- Nb2Si [P-3m1]: r2SCAN meta-GGA calculated electronic band gap 0.00 eV